DFT results

We ran DFT-HSE06 on Ba2N2At (No. 15) and found that its density of states within about 0.2 eV of the Fermi energy is 0.192 states/eV per atom.

When Sc2Cu2Bi (P4/mbm) is calculated with DFT (LDA), the density of states within about 0.2 eV of the Fermi energy is 0.469 states/eV per atom.

We ran DFT-HSE06 on CaRhGeSi2 (100) (No. 107) (6.2 Å thick layer) (remark: doubtful) and found that its density of states within about 0.2 eV of the Fermi energy is 0.290 states/eV per atom.

When the (100) surface of LaRuFeP2 (I-4m2) (3.9 Å film) is calculated with DFT-HSE06 (remark: doubtful), the density of states within about 0.2 eV of the Fermi energy is 0.198 states/eV per atom.

We ran DFT-HSE06 on YB6 (110) (No. 221) (8.6 Å thick layer) and found that its density of states within about 0.2 eV of the Fermi energy is 0.215 states/eV per atom.

When Hf2WTiO8 (010) (No. 71) (10.0 Å thick layer) is calculated with DFT-PBEsol, the density of states within about 0.2 eV of the Fermi energy is 0.278 states/eV per atom, the degree of spin polarisation around EF is 74.70 % and the maximum spin magnetic moment on a single atom is 0.837 Bohr magnetons.

When RuNi3Al4 (110) (No. 123) (6.2 Å thick layer) is calculated with DFT-HSE06, the density of states within about 0.2 eV of the Fermi energy is 0.302 states/eV per atom.

We ran DFT-HSE06 on the (110) surface of La2Rh2Au (Cmmm) (3.8 Å film) and found that its density of states within about 0.2 eV of the Fermi energy is 0.498 states/eV per atom.

When NbCrN (110) (No. 129) (8.5 Å thick layer) is calculated with DFT-HSE06, the density of states within about 0.2 eV of the Fermi energy is 0.277 states/eV per atom.

When the (10-10) surface of Ca2Mg3Zn (P63/mmc) (15.9 Å film) is calculated with DFT-HSE06, the density of states within about 0.2 eV of the Fermi energy is 0.533 states/eV per atom.

When the (11-20) surface of Zr4CuC2N (R-3m) (8.2 Å film) is calculated with DFT-PBEsol, the density of states within about 0.2 eV of the Fermi energy is 0.470 states/eV per atom.

We ran DFT-r2SCAN on a (100) film of BaPt4Si4 (about 13 Å thick (on the ordered crystal's own axes), with Ir for the outermost Pt) (remark: doubtful) and found that its density of states within about 0.2 eV of the Fermi energy is 0.310 states/eV per atom.